crystal & space group & system & method & result \\
\hline
Zr$_4$S$_3$SeTe$_4$ & No. 156 & - & rVV10 & lowest q = 0 optical phonon frequency ν$_{opt}$ (minus sign if imaginary) 12.66 cm-1 \\
CuGa$_3$Bi$_2$Se$_2$ & No. 115 & - & DFT (LDA) & V/N 25.7 Å3/atom \\
CdTe & - & uniaxial strain ε = +2% along [001] & DFT-PBEsol & strain energy E$_s$ 0.955 meV/atom; uniaxial tensile stress (negative in compression) 0.505 GPa \\
MnCoP$_4$ & No. 10 & - & SevenNet-l3i5 (machine-learned potential) & ΔE$_f$ -0.55 eV atom⁻¹ \\
Ge3C & P63mc & - & GFN1-xTB (tight binding) & lowest q = 0 optical phonon frequency ν$_{opt}$ (minus sign if imaginary) 42.70 cm-1 \\
ordered PbS$_{0.8}$Se$_{0.2}$ & No. 166 & - & N12 & ΔE$_f$ -0.44 eV atom⁻¹ \\
BaCrSO & No. 11 & - & DFT-r2SCAN & highest phonon frequency at q = 0 for the cell used in the calculation 608.3 cm-1; highest spin magnetic moment among all atomic sites 2.890 μ_B \\
KRbGa$_2$F$_6$ & No. 1 & - & vdW-DF2 & polycrystalline shear modulus in the Voigt-Reuss-Hill approximation 10.33 GPa; polycrystalline Young's modulus (Hill) 27.01 GPa; highest phonon frequency at q = 0 for the cell used in the calculation 545.6 cm-1; mixing enthalpy with respect to P-1 RbGaF$_3$ and P-1 KGaF$_3$ 2.014 meV/atom; ν$_{VRH}$ 0.308; longitudinal sound velocity v$_l$ (polycrystalline) 3.370 km s⁻¹ \\